Co2Ge3Sc3 in Cmcm | DFT (r2SCAN) | enthalpy of formation: -0.73 eV/atom